Compound; Space group; Case; Method; Remark; Formation energy [eV]
MgZn₃O₄; I4/mmm, no. 139; neutral Zn-site vacancy (site 1 of 2), 40-atom host supercell, chemical potentials taken from the elemental phases; MACE-MPA-0 (machine-learned potential); -; 2.32
Cd₅S₂Se₂Te; P1, no. 1; neutral Te-on-Se antisite defect (site 2 of 2), 30-atom host supercell, chemical potentials taken from the elemental phases; HSE06; doubtful: it includes the strain energy of another functional's geometry; 0.48
Sr₂PtZn₃Ga₄; P4̄m2, no. 115; neutral Sr-site vacancy, 30-atom host supercell, chemical potentials taken from the elemental phases; r2SCAN; -; 3.36
Nb10Sn7; P-31m; neutral O interstitial, 34-atom cell, Sn-rich; SevenNet-0 (machine-learned potential); -; -3.02